{"compound": "Zr₄GeC₂Se", "space_group": "P-6m2, #187", "method": "DFT-r2SCAN", "bulk modulus B [GPa]": 154}
{"compound": "Ga₂Al₂NP₃", "space_group": "P3m1, #156", "method": "GFN1-xTB (tight binding)", "bulk modulus B [GPa]": 73}
{"compound": "AuMg₅Ga₄", "space_group": "R-3m, #166", "method": "DFT-PBEsol", "bulk modulus B [GPa]": 54}
{"compound": "Ag₄AuIn₃", "space_group": "P2/m, #10", "method": "PET-OMat-S (machine-learned potential)", "bulk modulus B [GPa]": 67}
{"compound": "BaYMn₄P₄", "space_group": "P4/mmm, #123", "method": "DFT (LDA)", "remark": "doubtful", "bulk modulus B [GPa]": 121}
{"compound": "quaternary Heusler TiFeCoAl", "method": "MACE-MPA-0 (machine-learned potential)", "bulk modulus B [GPa]": 191}
{"compound": "Sc₂CoIn₈", "space_group": "P4/mmm, #123", "method": "DFT-PBEsol", "bulk modulus B [GPa]": 74}
{"compound": "LaYNi₄Ga₂", "space_group": "P-6m2, #187", "method": "DFT-HSE06", "bulk modulus B [GPa]": 94}
{"compound": "Ti₄AlC₂O", "space_group": "P-6m2, #187", "method": "MACE-MPA-0 (machine-learned potential)", "bulk modulus B [GPa]": 149}
{"compound": "ZrMo₃", "space_group": "Fm-3m, #225", "system": "using the TiMo₃ cell parameters", "method": "EAM (force field)", "bulk modulus B [GPa]": 277}
{"compound": "CaTi2In4", "space_group": "I4/mmm", "method": "DFT-HSE06", "bulk modulus B [GPa]": 75}
{"compound": "CuCdHgGaS₄", "space_group": "I-4, #82", "method": "PET-OMAD-S (machine-learned potential)", "bulk modulus B [GPa]": 69}